Q: What does a model fitted to full electron-phonon transport (PBEsol, on bands fitted to HSE06's) give for the silver indium aluminum oxide Ag₂InAlO₄ (P3̄m1, trigonal)?
A: The maximum n-type power factor (direction-averaged, from a model fitted to full matrix elements) is 7.4 μW/(cm K²).

Task: estimate the a model fitted to full electron-phonon transport (PBEsol, on bands fitted to HSE06's, with spin-orbit coupling) result for ZnSiAsP (I212121).
Answer: maximum n-type power factor (direction-averaged, from a model fitted to full matrix elements) 21 μW/(cm K²)

Task: estimate the a model fitted to full electron-phonon transport (PBEsol, on bands fitted to HSE06's) result for 3R-silver aluminum oxide.
Answer: maximum n-type power factor (direction-averaged, from a model fitted to full matrix elements) 8.4 μW/(cm K²)

Task: estimate the a model fitted to full electron-phonon transport (PBEsol, on bands fitted to HSE06's, with spin-orbit coupling) result for the lithium silver gallium telluride LiAgGa₂Te₄ (I4̄, tetragonal).
Answer: maximum n-type power factor (direction-averaged, from a model fitted to full matrix elements) 9.3 μW/(cm K²)

Q: What does a model fitted to full electron-phonon transport (PBEsol, on bands fitted to HSE06's) give for dysprosium orthogallate (Pnma, orthorhombic)?
A: The maximum n-type power factor (direction-averaged, from a model fitted to full matrix elements) is 3.4 μW/(cm K²).

Task: estimate the a model fitted to full electron-phonon transport (PBEsol, on bands fitted to HSE06's) result for CaGe4O9 (C2).
Answer: maximum n-type power factor (direction-averaged, from a model fitted to full matrix elements) 2.1 μW/(cm K²)

Q: What does a model fitted to full electron-phonon transport (PBEsol, on bands fitted to HSE06's) give for the rubidium silver chloride RbAgCl₄ (C2/c, monoclinic)?
A: The maximum n-type power factor (direction-averaged, from a model fitted to full matrix elements) is 1.2 μW/(cm K²).

Q: What does a model fitted to full electron-phonon transport (PBEsol, on bands fitted to HSE06's) give for tin(IV) selenide (R3̄m, rhombohedral)?
A: The maximum n-type power factor (direction-averaged, from a model fitted to full matrix elements) is 11 μW/(cm K²).

Q: What does a model fitted to full electron-phonon transport (PBEsol, on bands fitted to HSE06's, with spin-orbit coupling) give for MgLi₂SiTe₄ (I4̄2m, tetragonal)?
A: The maximum n-type power factor (direction-averaged, from a model fitted to full matrix elements) is 7.7 μW/(cm K²).

Task: estimate the a model fitted to full electron-phonon transport (PBEsol, on bands fitted to HSE06's) result for calcite-type indium orthoborate.
Answer: maximum n-type power factor (direction-averaged, from a model fitted to full matrix elements) 2.6 μW/(cm K²)

Task: estimate the a model fitted to full electron-phonon transport (PBEsol, on bands fitted to HSE06's) result for defect chalcopyrite CdGa2Se4 (I-4).
Answer: maximum n-type power factor (direction-averaged, from a model fitted to full matrix elements) 5.6 μW/(cm K²)

Q: What does a model fitted to full electron-phonon transport (PBEsol, on bands fitted to HSE06's) give for the lithium neodymium oxide LiNdO₂ (P2₁/c, monoclinic)?
A: The maximum n-type power factor (direction-averaged, from a model fitted to full matrix elements) is 4.5 μW/(cm K²).